At the LAK on r2SCAN geometries level, a Zn atom (bonded to 4 O; 3.47 Å from the defect) at interstitial H (charge -1; as a hydroxyl; nearest metals Zn at 2.5 Å, Zn at 2.6 Å, In at 2.6 Å, In at 2.8 Å and Ga at 2.8 Å) in amorphous 2:1:1 indium-gallium-zinc oxide (remark: such values missed their lab check; a learned potential made the glass; metals trap two of the electrons, and in HSE06 such forms are almost never as stable as charge +1; includes a lasting rearrangement of the glass; the sign means little, as η is near 1) shows a ⁶⁷Zn C_Q of -27.6 MHz.
According to LAK on r2SCAN geometries, a Zn atom (bonded to 4 O; 3.57 Å from the defect) at an O vacancy (charge +2; the missing O was bonded to 1 In, 1 Ga and 1 Zn; nearest metals Ga at 2.1 Å, Zn at 2.1 Å, In at 2.5 Å, Ga at 3.0 Å and Zn at 3.4 Å) in non-crystalline InGaZnO4 (remark: such values missed their lab check; a learned potential made the glass) has a ⁶⁷Zn C_Q of 23.9 MHz.
At the HSE06 on r2SCAN geometries level, a Zn atom (bonded to 4 O at 1.89 to 2.05 Å) (the lower in coupling of 2 such) in amorphous 3:2:1 indium-gallium-zinc oxide (defect-free, quenched sample 2) (remark: such values missed their lab check; a learned potential made the glass) shows a ⁶⁷Zn C_Q of -28.2 MHz.
At the DFT (r2SCAN) level, a Zn atom (bonded to 5 O; 3.29 Å from the defect) at an O vacancy holding one H (charge +1; as H on metal; the missing O was bonded to 1 Ga and 3 Zn; nearest metals Zn at 1.8 Å, Zn at 1.9 Å, Zn at 2.3 Å, Ga at 2.8 Å and Zn at 3.3 Å) in amorphous 1:3:6 indium-gallium-zinc oxide (remark: such values missed their lab check; a learned potential made the glass) shows a ⁶⁷Zn C_Q of 13.9 MHz and an EFG asymmetry parameter η of 0.69.
According to LAK on r2SCAN geometries, a Zn atom (bonded to 4 O; to 5 O without the defect; 2.30 Å from the defect) at interstitial H (charge -1; as a hydroxyl; nearest metals Zn at 2.3 Å, Zn at 2.4 Å, Zn at 2.5 Å, In at 2.5 Å and Zn at 2.7 Å) in amorphous In-Ga-Zn oxide (In:Ga:Zn = 2:1:3) (remark: such values missed their lab check; a learned potential made the glass; it may ionize in a larger cell; metals trap two of the electrons, and in HSE06 such forms are almost never as stable as charge +1; includes a lasting rearrangement of the glass) has a ⁶⁷Zn C_Q of 14.1 MHz.
According to LAK on r2SCAN geometries, a Zn atom (neighbours O at 1.90, 2.09, 2.11 and 2.43 Å; H at 1.67 Å; nearest metal In at 2.94 Å; 1.67 Å from the defect) at an O vacancy holding one H (charge -1; as H on metal; the missing O was bonded to 1 In and 2 Ga; nearest metals Ga at 1.5 Å, Ga at 1.7 Å, In at 2.7 Å, Zn at 3.1 Å and In at 3.5 Å) in amorphous 1:3:2 indium-gallium-zinc oxide (remark: such values missed their lab check; a learned potential made the glass; metals trap two of the electrons, and in HSE06 such forms are almost never as stable as charge +1) has a ⁶⁷Zn C_Q of -33.4 MHz and an EFG asymmetry parameter η of 0.38.
At the DFT (r2SCAN) level, a Zn atom (bonded to 4 O; 3.99 Å from the defect) at interstitial H (charge -1; as H on metal; nearest metals Zn at 1.6 Å, Zn at 1.9 Å, Zn at 2.6 Å, Zn at 2.8 Å and Zn at 2.9 Å) in amorphous 1:1:4 indium-gallium-zinc oxide (remark: such values missed their lab check; a learned potential made the glass; usually not the lowest form at this charge; includes a lasting rearrangement of the glass) shows a ⁶⁷Zn C_Q of -19.4 MHz and an EFG asymmetry parameter η of 0.74.
According to LAK on r2SCAN geometries, a Zn atom (neighbours O at 1.91, 1.96 and 2.00 Å; H at 1.70 Å; nearest metal Zn at 2.84 Å; 1.7 Å from the defect) at an O vacancy holding two H (charge +2; as one H on metal and a hydroxyl; the missing O was bonded to 1 In and 3 Zn; nearest metals Zn at 1.9 Å, Zn at 2.2 Å, In at 2.3 Å, Zn at 2.8 Å and Zn at 3.1 Å) in amorphous oxide of In and Zn in the atomic ratio 1:5 (remark: such values missed their lab check; a learned potential made the glass; the sign means little, as η is near 1) has a ⁶⁷Zn C_Q of 12.2 MHz and an EFG asymmetry parameter η of 0.89.
According to DFT (r2SCAN), a Zn atom (bonded to 4 O at 1.94 to 2.04 Å) in amorphous 5:1:3 indium-gallium-zinc oxide (defect-free, quenched sample 2) (remark: such values missed their lab check; a learned potential made the glass) has a ⁶⁷Zn C_Q of 17.9 MHz and an EFG asymmetry parameter η of 0.25.
At the DFT (r2SCAN) level, a Zn atom (bonded to 4 O; 3.69 Å from the defect) at interstitial H (charge +1; as a hydroxyl; nearest metals Zn at 2.6 Å, Ga at 2.7 Å, Zn at 2.8 Å, Zn at 2.8 Å and In at 2.9 Å) in amorphous 5:1:6 indium-gallium-zinc oxide (remark: such values missed their lab check; a learned potential made the glass) shows a ⁶⁷Zn C_Q of 34.5 MHz and an EFG asymmetry parameter η of 0.64.
At the r2SCAN with semicore states level, a Zn atom (bonded to 4 O at 1.87 to 2.15 Å) in amorphous 1:2:1 indium-gallium-zinc oxide (defect-free, quenched sample 4) (remark: such values missed their lab check; a learned potential made the glass) shows a ⁶⁷Zn C_Q of -38.8 MHz.
According to HSE06 on r2SCAN geometries, a Zn atom (bonded to 4 O; 2.64 Å from the defect) at interstitial H (charge -1; as a hydroxyl; nearest metals Zn at 2.2 Å, Zn at 2.3 Å, Zn at 2.4 Å, Zn at 2.6 Å and In at 2.8 Å) in amorphous In-Zn oxide (In:Zn = 1:3) (remark: such values missed their lab check; a learned potential made the glass; it may ionize in a larger cell; metals trap two of the electrons, and in HSE06 such forms are almost never as stable as charge +1) has a ⁶⁷Zn C_Q of 40.2 MHz.
According to DFT (r2SCAN), a Zn atom (bonded to 4 O; 2.13 Å from the defect) at an O vacancy (charge +2; the missing O was bonded to 2 Ga and 1 Zn; nearest metals Zn at 2.1 Å, Ga at 2.3 Å, Ga at 2.8 Å, Zn at 3.1 Å and In at 3.1 Å) in amorphous 2:1:2 indium-gallium-zinc oxide (remark: such values missed their lab check; a learned potential made the glass) has a ⁶⁷Zn C_Q of 49.0 MHz and an EFG asymmetry parameter η of 0.45.
At the HSE06 on r2SCAN geometries level, a Zn atom (bonded to 4 O; 2.86 Å from the defect) at an O vacancy (charge +2; the missing O was bonded to 1 Ga and 2 Zn; nearest metals Ga at 2.3 Å, Zn at 2.9 Å, Ga at 2.9 Å, Zn at 2.9 Å and Ga at 3.3 Å) in amorphous oxide of Ga and Zn in the atomic ratio 5:1 (remark: such values missed their lab check; a learned potential made the glass; the sign means little, as η is near 1) shows a ⁶⁷Zn C_Q of -25.7 MHz.
At the HSE06 on r2SCAN geometries level, a Zn atom (bonded to 3 O; 3.35 Å from the defect) at interstitial H (charge +1; as a hydroxyl; nearest metals Zn at 2.4 Å, Zn at 2.6 Å, Zn at 2.6 Å, In at 2.7 Å and In at 2.8 Å) in amorphous oxide of In and Zn in the atomic ratio 1:2 (remark: such values missed their lab check; a learned potential made the glass) shows a ⁶⁷Zn C_Q of 53.5 MHz.
At the r2SCAN with semicore states level, a Zn atom (bonded to 5 O at 1.93 to 2.30 Å) in amorphous oxide of In and Zn in the atomic ratio 2:1 (defect-free, quenched sample 1) (remark: such values missed their lab check; a learned potential made the glass) shows a ⁶⁷Zn C_Q of 24.2 MHz.
According to DFT (r2SCAN), a Zn atom (bonded to 4 O; 3.62 Å from the defect) at an O vacancy (charge 0; the missing O was bonded to 2 In and 2 Zn; nearest metals Zn at 1.7 Å, In at 2.0 Å, In at 2.1 Å, Zn at 2.4 Å and In at 3.2 Å) in amorphous 1:1:2 indium-gallium-zinc oxide (remark: such values missed their lab check; a learned potential made the glass; the sign means little, as η is near 1) has a ⁶⁷Zn C_Q of -17.2 MHz and an EFG asymmetry parameter η of 0.95.
At the HSE06 on r2SCAN geometries level, a Zn atom (bonded to 4 O; to 5 O without the defect; 2.45 Å from the defect) at an O vacancy holding one H (charge -1; as H on metal; the missing O was bonded to 1 In and 3 Zn; nearest metals Zn at 1.8 Å, Zn at 2.1 Å, In at 2.2 Å, Zn at 2.4 Å and Zn at 3.3 Å) in amorphous In-Zn oxide (In:Zn = 1:1) (remark: such values missed their lab check; a learned potential made the glass; it may ionize in a larger cell; metals trap two of the electrons, and in HSE06 such forms are almost never as stable as charge +1) shows a ⁶⁷Zn C_Q of 24.8 MHz.
According to LAK on r2SCAN geometries, a Zn atom (bonded to 4 O; 2.99 Å from the defect) at interstitial H (charge -1; as a hydroxyl; nearest metals Zn at 2.3 Å, Zn at 2.5 Å, In at 2.8 Å, In at 2.8 Å and Zn at 2.9 Å) in amorphous 3:1:2 indium-gallium-zinc oxide (remark: such values missed their lab check; a learned potential made the glass; it may ionize in a larger cell; metals trap two of the electrons, and in HSE06 such forms are almost never as stable as charge +1) has a ⁶⁷Zn C_Q of -9.5 MHz.
According to HSE06 on r2SCAN geometries, a Zn atom (bonded to 4 O; 2.27 Å from the defect) at interstitial H (charge -1; as H on metal; nearest metals Zn at 1.7 Å, Zn at 1.9 Å, Zn at 2.3 Å, Zn at 2.8 Å and Zn at 3.0 Å) in amorphous Ga-Zn oxide (Ga:Zn = 1:1) (remark: such values missed their lab check; a learned potential made the glass; usually not the lowest form at this charge; includes a lasting rearrangement of the glass) has a ⁶⁷Zn C_Q of -21.9 MHz.
According to DFT (r2SCAN), a Zn atom (bonded to 4 O; 2.44 Å from the defect) at interstitial H (charge -1; as a hydroxyl; nearest metals Ga at 2.4 Å, Zn at 2.4 Å, Ga at 2.6 Å, In at 2.8 Å and Zn at 2.9 Å) in amorphous In-Ga-Zn oxide (In:Ga:Zn = 2:2:1) (remark: such values missed their lab check; a learned potential made the glass; it may ionize in a larger cell; metals trap two of the electrons, and in HSE06 such forms are almost never as stable as charge +1) has a ⁶⁷Zn C_Q of 18.2 MHz and an EFG asymmetry parameter η of 0.77.